ωB97X-D3(BJ) gives gaseous S(OtBu)2⁻ (doublet, anion of: bis(tert-butoxo)sulfur) a Hirshfeld charge on the S atom of -0.08 e, a Hirshfeld charge on each tert-butoxo ligand of -0.46 e, a Hirshfeld spin population on the S atom of 0.62 and a Hirshfeld spin population on each tert-butoxo ligand of 0.19.